Calculated properties

crystal  symmetry  case  functional  remark  result
SrCr2As2  I4/mmm  neutral H interstitial, 25-atom cell, from the pure elements  BLYP  not the ground state; doubtful: it includes the strain energy of another functional's geometry  formation energy 0.36 eV
HfZr3Se6Te2  P3m1, no. 156  Br_Se center (site 2 of 6), sublattice concentration 1/18  r²SCAN  doubtful: it includes the strain energy of another functional's geometry  substitution energy 0.19 eV
Zr2Ge  -  (101) surface slab, around 10 angstroms thick, outermost germanium swapped out for silicon  GGA-PBEsol  -  mean distance to the nearest neighbour 2.749 Å; height between the outermost atoms 8.771 Å; distance from a replaced site to the nearest atom of the rest of the film 2.654 Å
Co2AgAl3  P4/mmm, no. 123  -  HISS  -  density of states within about 0.4 eV of the Fermi level 0.210 states/eV per atom
La5Se4S  I4/mmm  -  LDA  -  density of states within about 0.2 eV of the Fermi level 0.511 states/eV per atom
Mg5Rh4Ga2  P-1, no. 2  -  BEEF-vdW  -  density of states within about 0.4 eV of the Fermi level 0.271 states/eV per atom
Zr2Co2Sn  -  (100) surface slab, about 11 Å thick, orientation given in the ordered crystal's axes, with iridium in place of the outermost cobalt  HISS  -  calculated band gap 0.00 eV
K2TlSbCl6  R3  neutral K vacancy (site 1 of 2), 30-atom cell, from the pure elements  PBEsol+D3(BJ)  doubtful: it includes the strain energy of another functional's geometry  formation energy 4.71 eV
Ho2CF2  P-3m1  (11-20) surface, 7.2 Å film  GGA-PBEsol  -  surface energy 1.24 J/m²
TaMn4Ga  F-43m, no. 216  Va_Ga[0] center, supercell size: 24 atoms, reference: pure elements  HSE  doubtful: it includes the strain energy of another functional's geometry  formation energy 1.59 eV
HfTaNb  P3m1  (11-20) surface, 11.7 Å film  HSE  doubtful: it includes the strain energy of another functional's geometry  surface energy 2.19 J/m²
Pt4SSe7  P3m1  neutral Li interstitial, 36-atom cell  r2SCAN+D3(BJ)  -  largest shift of a host atom 0.192 Å
Ge2Si3  C2/c, no. 15  -  HSE  -  volume 21.0 Å³ per atom
In5As4Sb  I-4  -  MACE-MPA-0 (machine-learned potential)  -  shear modulus (Hill average) 18.60 GPa; Young's modulus (Hill average) 49.38 GPa; elastic constant C11 67.73 GPa; elastic constant C12 34.51 GPa; elastic constant C13 40.82 GPa; elastic constant C33 61.40 GPa
H2MnAsO5  C2/c  neutral Li interstitial, 36-atom cell  r²SCAN  not the ground state  net spin moment of the cell 17 μB; largest spin moment on one atom 4.144 μB
Ti2Pd2InBi  I-42d  (110) surface, 8.8 Å film  MS1  -  work function 4.00 eV
Sc3ZnAl2  P4/mmm, no. 123  -  SevenNet-l3i5 (machine-learned potential)  doubtful: it relaxed to a cell whose proportions differ from the given one's by over 8%  shear modulus (Hill average) 26.07 GPa; Young's modulus (Hill average) 70.51 GPa; elastic constant C11 107.7 GPa; elastic constant C12 55.23 GPa; elastic constant C13 75.18 GPa; elastic constant C33 89.55 GPa
Y3ScIn4  -  (110) surface slab, around 10 angstroms thick, outermost indium swapped out for gallium  r²SCAN  -  work function 3.44 eV
Sr2RhZn(11-20) surface  R3m, no. 160  d_slab = 4.3 Å  HSE12s  doubtful  work function 2.72 eV
Au2Ni3Sn2  R-3m, no. 166  -  GGA-PBEsol  -  lowest optical phonon at the zone centre (negative if imaginary) 65.21 cm⁻¹
La6IrTe2  P31m, no. 157  Ir_Te[0] center, periodic cell with 27 atoms  MVS  -  density of states within about 0.4 eV of the Fermi level 1.061 states/eV per atom
MgSc2Pd3(101) surface  P4/mmm, no. 123  d_slab = 9.3 Å  MVS  -  density of states within about 0.2 eV of the Fermi level 0.510 states/eV per atom
Sc6ZnSe5  C2/m, no. 12  Va_Se[0] center (site 1 of 3), periodic cell with 36 atoms  LDA  -  density of states within about 0.4 eV of the Fermi level 0.497 states/eV per atom
CaInVF6  P312, no. 149  O_i[0] center, periodic cell with 27 atoms  PBEsol+DMFT  -  largest lasting moment of a d shell in the paramagnet 1.958 μB; largest instantaneous moment of a d shell 2.105 μB